Calculations on holes in SbSe (Imm2) with HSE06 + SOC yield a highest power factor over relaxation time (300 K) of 13 ×10¹⁰ W/(m K² s), a highest power factor over relaxation time (600 K) of 40 ×10¹⁰ W/(m K² s) and a highest power factor over relaxation time (900 K) of 70 ×10¹⁰ W/(m K² s).